formula; space group; case; functional; remark; result
alpha-Al2O3; R-3c; La on Al's site next to a vacancy of O, charge +1, spin 1/2, about C1 symmetry, nucleus: O with 4 Al at 1.85 to 1.98 Å, 1.95 Å from the atom with the most spin; hybrid DFT (HSE06); -; "principal component of A(¹⁷O) with the smallest absolute value -44.7 MHz; intermediate-magnitude principal value of the ¹⁷O hyperfine tensor -44.8 MHz; oxygen-17 hyperfine interaction tensor eigenvalue farthest from zero -66.9 MHz; core-polarization contribution to the ¹⁷O isotropic hyperfine coupling constant 5.09 MHz"
reaction 1/2 [Cu(Me-amd)]2(g) + 1/2 CH3CH2OH(g) → Cu(s) + HMe-amd(g) + 1/2 CH3CHO(g); -; HMe-amd: N,N'-dimethylacetamidine, Me-amd: N,N'-dimethylacetamidinate; rev-vdW-DF2; this method missed its lab check, putting depositions too far uphill; "electronic energy of reaction -0.25 eV; reaction free energy at 200 °C with each gas at 1 bar -0.77 eV; reaction free energy at 300 °C with each gas at 1 bar -0.87 eV; reaction free energy at 400 °C with each gas at 1 bar -0.97 eV"
bare Ru(10-10) following nitrogen adsorption, 17.4 × 10¹⁴ cm⁻² N added; -; reaction 1/2 N2(g) → N(surface), surface area of 0.92 nm² per cell; r²SCAN+rVV10; "this method missed its lab check; a rebuilt layer, which a real surface needn't reach; r2SCAN+rVV10's magnetism here may be an artefact"; "average reaction energy from zero to this coverage -0.18 eV; interval-averaged reaction energy (coverage from 13.1/nm² to the current coverage) 0.34 eV"
a single Ta adatom at a B step (with a triangular microfacet) of Ir(111); -; -; DFT-PBEsol; the same calculation in r2SCAN+rVV10 missed its lab check on metal adatoms; adsorption energy at the step foot, relative to the free atom (negative = bound) -9.949 eV
(Y_Hf, V_O) defect pair at the 180° domain wall parallel to (110) in the polar orthorhombic Pca2₁ phase of Hf0.5Zr0.5O2; -; tetragonal pattern inverted, polar layers aligned, layer-by-layer cation ordering along c, defect charge q = +1, located at (0, 0, 0) and (0.25, -0.25, 0.25) of the non-polar parent cell, 3-coordinate O site, one defect per 74 Å² of wall, oxygen crossing the cation plane as the wall moves; PBEsol on r²SCAN+rVV10 geometries; "not checked against measurements; depends on the cell's width"; energy barrier for moving the defect-free domain wall over the same wall area 0.256 eV
transition state 3 for the OH⁻-mediated scission of the Si–Si bond in Si(SiH3)2(OH)–SiH3 (model cluster for Si) in water; -; "2 further explicit waters, etchant at 1 mol/L, associative path; at this point: H transfer"; ωB97M-V/SMD//B3LYP-D4; -; "charge of the central Si in Knizia's intrinsic atomic orbital scheme 1.06 e; IAO partial charge of the leaving silicon atom -0.04 e"
amorphous Ga-Zn-O with Ga:Zn = 2:1; -; "Ga atom (bonded to 4 O; 3.25 Å from the defect) (the lower in coupling of 2 such) at an O vacancy holding two H (charge 0; as two H on metals; the missing O was bonded to 2 Ga and 1 Zn; nearest metals Ga at 2.0 Å, Zn at 2.0 Å, Ga at 2.3 Å, Ga at 3.2 Å and Ga at 3.2 Å)"; LAK on r²SCAN geometries; "such values missed their lab check; a learned potential made the glass"; NQCC C_Q for Ga-71 6.9 MHz
antiferrodistortive strontium titanium oxide; -; osmium incorporated on the titanium sublattice, net magnetization 0 μB (q = +4), 1 μB (q = +3); hybrid DFT (HSE06); "depends on the cell's size; may include a distortion of the host itself; from an extrapolated curve; such barriers missed their lab check, and real ones can be far lower"; "classical electron-capture energy barrier from the crossing of the configuration-coordinate curves, initial charge +4 1.05 eV; Marcus activation energy for electron capture by the defect in charge state +4 1.07 eV; hole capture barrier from Marcus theory (initial charge state +3) 0.00 eV"
amorphous In-Ga oxide (In:Ga = 1:2); -; "Ga atom (bonded to 4 O; to 5 O without the defect; 3.31 Å from the defect) at an O vacancy with one H 2.3 Å away (charge -1; as H on metal; the missing O was bonded to 1 In and 3 Ga; the metals nearest to the vacant site are Ga at 1.6 Å, Ga at 1.7 Å, Ga at 2.3 Å, In at 2.7 Å and Ga at 3.3 Å)"; DFT (r2SCAN); "such values missed their lab check; a learned potential made the glass; metals trap two of the electrons, and in HSE06 such forms are almost never as stable as charge +1"; "NQCC C_Q for Ga-71 -14.2 MHz; quadrupolar asymmetry 0.71"
monoclinic hafnium dioxide; P21/c, monoclinic; complex formed by an oxygen vacancy and tungsten incorporated on the hafnium sublattice, 4-fold Hf-coordinated O site, mean distance 2.20 Å, total magnetic moment 2 μB for q = 0 and 3 μB for q = -1, metastable configuration for q = -1; DFT (r2SCAN); "the host also self-traps holes; such values missed their lab check"; PL band width W(0 K) for hole capture by the -1 state 0.45 eV
boron nitride; F-43m, cubic; lithium incorporated on the boron sublattice, dopant-favourable growth limit, (Δμ_Li, Δμ_B) = (-0.7, -1.6) eV with respect to the elements; r²SCAN with HSE06 band edges; not checked against measurements; "formation energy (charge +1, Fermi level at VBM) 5.12 eV; formation energy (charge 0, Fermi level at VBM) 5.85 eV; formation energy (charge -2, Fermi level at VBM) 9.30 eV; defect formation energy with EF halfway between the VBM and CBM 3.51 eV"
intermediate in the aqueous oxidation of the Si-H bond of Si(OH)-H on an edge of a ten-atom cage cut from silicon and capped with H, as on a (100) face (a cluster model of silicon) by H2O2 with F⁻; -; "3 further explicit waters, etchant at 1 mol/L, its parts already together, multistep oxidation; at this point: adduct"; ωB97M-V/SMD//B3LYP-D4; -; "Wiberg bond order between the central Si and the leaving H 0.86; charge of the central Si in Knizia's intrinsic atomic orbital scheme 0.78 e; IAO partial charge of the leaving hydrogen atom -0.19 e"
an O vacancy holding one H in amorphous In-Ga-Sn oxide (In:Ga:Sn = 1:1:1); -; charge 0, with H bonded to In at 1.86 Å, Sn at 1.94 Å, and 2.50 Å from the nearest O; DFT (r2SCAN); a learned potential made the glass; Bader charge of the hydrogen atom -0.45 e
bare Ni(111); -; ordered monolayer of the phosphonic acid C12H27O3P (R-PO(OH)2 → RPO3* + H2, R = dodecyl), 3.85 molecules per nm², 1 per cell; rev-vdW-DF2; this kind of calculation missed its lab check; SAM thickness (uncoated surface's top atom to molecules' top atom, H atoms excluded) 13.6 angstrom
In-Ga-Zn oxide (amorphous, 3:1:1 metal atomic ratio); -; "H atom (of a hydroxyl; nearest O at 0.983 and 1.90 Å; its O has In at 2.13 Å (which has 5 O), In at 2.16 Å (5 O)) at interstitial H (charge -1; as a hydroxyl; nearest metals In at 2.4 Å, In at 2.7 Å, In at 2.7 Å, In at 3.0 Å and Ga at 3.2 Å)"; DFT (r2SCAN); "such values missed their lab check, which had only other elements; a learned potential made the glass; the structure isn't a minimum in HSE06; it may ionize in a larger cell; metals trap two of the electrons, and in HSE06 such forms are almost never as stable as charge +1"; "quadrupolar coupling C_Q(²H) 0.243 MHz; quadrupolar asymmetry 0.06"
disilicon dinitride oxide; Cmc21, orthorhombic; complex formed by a nitrogen antisite on the oxygen site and fluorine incorporated on the oxygen sublattice, minimum-energy configuration at every charge state; DFT (r2SCAN); "the supercell may bias an open shell's anisotropy; not checked against measurements"; "lowest principal value of the defect elastic dipole, q = +1, Fermi energy at the valence-band maximum (expansion positive) -0.9 eV; P2 (principal elastic dipole components ordered P1 ≤ P2 ≤ P3, positive = expansive), q = +1, EF = E_VBM 0.8 eV; largest elastic dipole eigenvalue at charge +1, Fermi energy at the valence-band maximum (positive if the lattice expands) 3.9 eV"
α-cristobalite SiO2(101) with 4.9 single silanols per nm²; -; "band of the Si-O stretch of O bonded to La and Si (the higher in wavenumber of 2 such; one mode per cell) at the reacting site after the step La-O-H* + Hf(NMe2)4 → La-O-Hf(NMe2)3* + HNMe2 (earlier: LaCp3 binds at O-H and loses Cp as CpH, then H2O replaces the grafted group's Cp with OH, releasing CpH (twice)), 1.6 nm² cell"; DFT-PBEsol; "not checked against measurements; another conformer than in r2SCAN+rVV10; other bonds also changed, which the equation doesn't show; the product may have lower forms"; infrared intensity per cell for polarization perpendicular to the surface 25 km/mol
zinc-blende GaAs; F-43m; Nb on Ga's site, in its lowest form at each charge; hybrid DFT (HSE06); -; "V_rel (q = 0) 8.2 Å³; slope of the defect formation energy versus biaxial strain in the (001) plane (tensile positive) for charge state 0 -42 meV/%; ∂E_form/∂ε for [110] uniaxial loading with free lateral relaxation, tensile strain positive, charge 0 -21 meV/%"
amorphous In-Ga-O with In:Ga = 3:1; -; "In atom (with a share of the trapped electrons; neighbours O at 2.06, 2.09, 2.11 and 2.25 Å; nearest metal In at 2.85 Å; 6.52 Å from the defect) at interstitial H (charge -1; as a hydroxyl; nearest metals In at 2.5 Å, In at 2.5 Å, In at 2.6 Å, In at 2.8 Å and In at 3.2 Å)"; LAK ΔSCF on r²SCAN geometries; "not checked against measurements; a learned potential made the glass; metals trap two of the electrons, and in HSE06 such forms are almost never as stable as charge +1; includes a lasting rearrangement of the glass; without the cell's charged background, about 0.2 eV higher per unit of positive charge"; In 3d XPS binding energy shift vs. the mean over In atoms in the defect-free film -0.47 eV
N dangling bond (backed by two Si) with S in place of the N near the interface of Si3N4 on the polar faces of GaN; -; a-Si3N4/GaN(000-1) N-face, interface 2, 2.5 Å into the a-Si3N4; hybrid DFT (HSE06); "one site in one model; this method missed its lab check"; A_iso(29Si) of the atom with the highest spin population, q = -1 -1054.9 MHz
Ba-alloyed rock-salt CaO containing 8 Ba in place of Ca per 16 formula units; -; space group P1, single quasi-random configuration, relaxed stress-free cell, referred to pseudocubic axes a ≤ b ≤ c; DFT (LDA); not checked against measurements; "lattice parameter a 5.082 angstrom; unit-cell edge length b 5.082 angstrom; unit-cell edge length c 5.152 angstrom; unit-cell volume per formula unit (V/Z) 33.25 Å³; maximum deviation of the cell angles from 90° 1.0 °"
zinc-blende indium(III) phosphide; F-43m, cubic; complex formed by an interstitial hydrogen atom and a phosphorus vacancy, charge +2, C3v symmetry, atom: the defect's H, with 1 In as neighbours; DFT (r2SCAN); -; "largest wavenumber from the one-atom partial Hessian (rest of the lattice frozen) 1349 cm⁻¹; ν̃_E (intermediate-stiffness axis, all other atoms fixed) 439 cm⁻¹; lowest vibrational wavenumber from the single-atom partial Hessian (all other atoms frozen) 427 cm⁻¹"
attack of aqueous OH⁻, accompanied by N(CH3)4⁺, that breaks the Ge–Ge bond of the Ge cluster model GeH(GeH3)(OH)-GeH3; -; associative reaction path, 1 M etchant as a preformed complex, 3 added explicit waters; ωB97M-V/SMD//B3LYP-D4; "this method missed its lab check; ωB97M-V's barriers for Ge and SiGe are far above those from measured etch rates"; "in vacuo electronic energy contribution to the free energy of activation at 25 °C -74.1 kJ mol⁻¹; continuum solvation correction ΔΔG_solv to the free-energy barrier at 25 °C 96.5 kJ mol⁻¹; ZPE part of the Gibbs barrier (25 °C) -7.2 kJ mol⁻¹; thermal contribution to the activation enthalpy (excluding zero-point energy) at 25 °C 1.7 kJ mol⁻¹; entropic contribution (−TΔS‡) to the Gibbs free energy of activation at 25 °C 50.2 kJ mol⁻¹"
Mn substituting for Cu at the coincidence interface of Al-terminated θ-CuAl2(001) with Ti(0001); -; area per solute 1.08 nm², surface cell ratio 3:15, relative rotation 15°, residual Ti strain 0.1% / -3.6%; DFT-PBEsol; "not checked against measurements; an idealized interface, with no sites tried inside the Ti; the partner has distorted; the interface was relaxed in a higher electronic state"; ΔE_seg for the lowest-energy segregation site, bulk CuAl2 substitutional reference (negative = attractive) 0.02 eV